[rev-vdW-DF2] bare β-Ga2O3(010), ordered monolayer of the thiol C8H18S (R-SH → RS* + H*, R = octyl, H* on a surface anion), 4.37 molecules per nm², 3 per cell (remark: this kind of calculation missed its lab check; such changes were mostly too negative): change in work function after coating, taken as the vacuum-level step with band bending neglected = -1.44 eV
[optB88-vdW on rev-vdW-DF2 geometries] bare Pt(111), ordered monolayer of C6H6O (R-OH → RO* + ½ H2, R = phenyl), 5 molecules per nm², 2 per cell (remark: this kind of calculation missed its lab check; such changes were mostly too negative; noisy by about 0.05 eV): work function shift relative to the uncoated surface = -1.65 eV